Computed values

We ran r2SCAN meta-GGA on Gd2Si2O7 (C2/m) and found that its highest spin moment of any atom is 6.921 μ_B. We ran r2SCAN+rVV10 on TaNi2Al5 (I4/mmm, #139) and found that its V/N is 13.7 Å³ per atom. We ran r2SCAN meta-GGA on MgPt2Zn2Ga2(11-20) (R-3m, #166) (8.6 Å thick film) and found that its γ_surf is 1.15 J/m2. When the (100) surface of Ba2CaB2S6 (C2/m) (9.9 Å film) is calculated with r2SCAN meta-GGA, the EA is 1.88 eV. When Hf2MoZn2 (Cmmm, #65) is calculated with r2SCAN meta-GGA, the V/N is 17.7 Å³ per atom. We ran EAM (force field) on MgZrPdAg(110) (F-43m, #216) (9.3 Å thick film) and found that its γ_surf is 1.25 J/m2. When CsNaMg2Bi2 (P4mm) is calculated with DFT (PBEsol), the theoretical electronic band gap is 0.19 eV. When the (100) surface of Cs2NiBr5 (I4mm) (18.8 Å film) is calculated with HISS (remark: doubtful: it includes the strain energy of another functional's geometry), the γ_surf is 0.10 J/m2. When a neutral N vacancy defect in Y2SnN (R-3m, #166) (28-site supercell) is calculated with optPBE-vdW, the DOS near E_F (about ±0.4 eV) is 0.435 states/eV per atom. When La2YSn (P4/mmm, #123) is calculated with DFT (PBEsol), the DOS near E_F (about ±0.4 eV) is 1.199 states/eV per atom, the G_VRH is 30.23 GPa, the E_Hill is 75.42 GPa, the c11 is 75.90 GPa, the c12 is 27.76 GPa and the c13 is 39.58 GPa. We ran HISS on ordered Zn0.5Cd0.5SbTe2Cl (C2/m, #12) and found that its electron effective mass m* is 0.22 m₀. We ran EV93 on Ti2W2Co3PtSi8 (C2/m, #12) and found that its DOS near E_F (about ±0.4 eV) is 0.577 states/eV per atom. We ran BEEF-vdW on a substitutional Fe impurity at the Ga site in Ni2GaGeO6 (R3, #146) (1 of 4 replaced) and found that its DOS near E_F (about ±0.4 eV) is 0.343 states/eV per atom, its spin polarization near E_F is 51.94 %, its cell spin magnetic moment is 14.13 μ_B and its highest spin moment of any atom is 2.202 μ_B. We ran MACE-MPA-0 (machine-learned potential) on LiRuO3 (R3c, #161) (remark: without LO-TO splitting) and found that its maximum zone-center phonon frequency (no LO-TO splitting) is 651 cm⁻¹. We ran HSE06 hybrid DFT on ordered Cs0.25Rb0.75BrF (Amm2, #38) and found that its G_VRH is 6.68 GPa, its E_Hill is 17.84 GPa, its enthalpy of mixing ΔH_mix from the I4/mmm end members RbBrF and CsBrF is 4.930 meV/atom, its Poisson's ratio (Voigt–Reuss–Hill average) is 0.335, its aggregate compressional wave velocity V_P is 2.671 km s⁻¹ and its transverse elastic wave velocity in the polycrystal is 1.331 km s⁻¹. When TaW2Mo(010) (Imm2, #44) (11.2 Å thick film) is calculated with EAM (force field), the γ_surf is 2.33 J/m2. When RbLiCd3O4(010) (Cm, #8) (7.3 Å thick film) is calculated with HSE06 hybrid DFT, the EA is 3.10 eV. We ran DFT (PBEsol) on Sc6As2PSb3 (C2/m, #12) and found that its V/N is 21.7 Å³ per atom. When the (100) surface of CaRuRhC2 (I-4m2) (11.1 Å film) is calculated with r2SCAN meta-GGA, the γ_surf is 1.44 J/m2. We ran HSEsol on Ni2AuSn4(11-20) (R-3m, #166) (8.4 Å thick film) and found that its DOS near E_F (about ±0.2 eV) is 0.497 states/eV per atom. When ZrV3Mo2N6 (P3m1) is calculated with mBEEF (remark: doubtful: it includes the strain energy of another functional's geometry), the formation energy from the elements is -0.85 eV/atom. When a substitutional Sn impurity at the Co site in L12 TiCo3 (1 of 24 replaced) is calculated with r2SCAN meta-GGA (remark: doubtful: the cells may differ in a second way, such as a distortion that only some of them made, so their differences needn't come from the stated change), the DOS near E_F (about ±0.4 eV) is 0.686 states/eV per atom, the spin polarization near E_F is -75.44 %, the cell spin magnetic moment is 18.34 μ_B and the highest spin moment of any atom is 1.736 μ_B. When a neutral W-on-Mo antisite (next to 4 S and 2 Te) in W2Mo2S5Te3 (Pm) (24-atom cell) is calculated with r2SCAN meta-GGA, the theoretical widest DOS gap near the Fermi level E_F is 0.707 eV and the theoretical energy gap between occupied and unoccupied states is 0.707 eV. We ran DFT (PBEsol) on erbium chromite(100) (Pnma, #62) (5.5 Å thick film) and found that its E_vac − E_F is 3.95 eV. When Sc4PtPd2Zn (C2/m) is calculated with HSE06 hybrid DFT, the theoretical electronic band gap is 0.00 eV. When a sheet of Ca2SCl2 (R-3m) (1 layer) is calculated with PBEsol+D3(BJ), the EA is 3.43 eV. We ran HSE06 hybrid DFT on a neutral Si vacancy defect (site 1 of 3) in MoSiC2 (P1, #1) (vs. pure elements, 24 atoms/cell) (remark: doubtful: it includes the strain energy of another functional's geometry) and found that its formation energy is 5.50 eV. We ran r2SCAN meta-GGA on ordered CuIn0.5Al0.5Te2 (I-42m, #121) and found that its V/N is 28.8 Å³ per atom. When a neutral Si vacancy defect (site 3 of 3) in ordered CoNiSi1.5Ge2.5 (Cm, #8) (vs. pure elements, 36 atoms/cell) is calculated with HSE06 hybrid DFT (remark: doubtful: it includes the strain energy of another functional's geometry), the formation energy is 1.64 eV. We ran HSE06 hybrid DFT on Re substituting for Mo (site 2 of 4) in a sheet of TiMo4S8Se2 (1 in 8) (remark: doubtful) and found that its E_vac − E_F is 5.53 eV. We ran r2SCAN meta-GGA on the (110) surface of Nb2W6Mo3 (C2/m) (8.8 Å film) and found that its DOS near E_F (about ±0.2 eV) is 0.776 states/eV per atom. When the neutral Cu self-interstitial in Cu2HgSnS2Te2 (C2, #5) (32-site supercell) is calculated with r2SCAN meta-GGA, the largest host-atom relaxation distance is 0.470 Å.